compound & space group & method & maximum magnetic moment on an individual atom [Bohr magnetons] & μ_0M_s [T] & magnetic energy difference ΔE = E_other − E_FM (lowest-energy other order) [meV per magnetic atom] \\
\hline
K2MnV2O7 & C2/c & r2SCAN+rVV10 & 4.04 & 0.00 & -1 \\